α-cristobalite SiO2(101) with 4.9 single silanols per nm², reaction O-AlEt2* + O3 → O-AlEt(CH2CH2-OOOH)* (oxidant's insertion; following O-H* + AlEt3 → O-AlEt2* + C2H6; the grafted Al is bonded to one O and one OH of the surface), 1.63 nm² cell by ωB97M-V//r²SCAN+rVV10 (remark: not checked against measurements; a higher saddle may lie on the way; a lower path may exist; a spin crossing wasn't calculated; a structure isn't fully relaxed; an electron probably moves on adsorption; its electronic state is in doubt; one determinant describes ozone poorly; the surface has already gained unpaired spins) => activation barrier relative to the adsorbed state 1.11 eV